Computed values

When YLuAl2O6 (I-42m) is calculated with DFT-PBEsol, the average volume per atom is 9.9 A^3/atom.

We ran DFT-r2SCAN on Ta3Ti (Cmmm) and found that its average volume per atom is 17.9 A^3/atom.